Simulation summary

| compound | symmetry | theory | E_f [eV atom⁻¹] | measured |
|---|---|---|---|---|
| ammonium hexachloropalladate ((NH4)2PdCl6) | Fm-3m, no. 225 | r2SCAN+rVV10 | -0.7 | formation enthalpy = -244.2 kcal/mol |
| SrCaPd4Sn2 | P-6m2 | r2SCAN meta-GGA | -0.7 | - |
| La3PtIn | P21/m, no. 11 | r2SCAN meta-GGA | -0.7 | - |
| CuIrSiS4 | Imma, no. 74 | r2SCAN meta-GGA | -0.7 | - |